Formula  Space group  Case  Functional  Result
SnHfO₃(031) surface  Amm2, no. 38  -  r2SCAN+rVV10  surface energy per unit area 1.19 J/m^2
Ti₆ZnN₄  R3̄m, no. 166  -  r²SCAN  volumetric mass density 5.37 g/cm^3; ΔE vs. competing phases 33 meV/atom; cohesive energy E_c 5.95 eV atom⁻¹; DOS at the Fermi level 0.52 per eV per atom
InGe6Te8  R-3  (0001) surface  RPBE  E_ads(H) from RPBE 0.14 eV; OH adsorption energy using the revised PBE functional of Hammer, Hansen and Nørskov 0.38 eV; relative adsorption energy E_ad(H) − E_ad(OH) at the RPBE level -0.24 eV
WO(SO4)2  P21/c  -  r2SCAN+rVV10  calculated band-gap energy 4.23 eV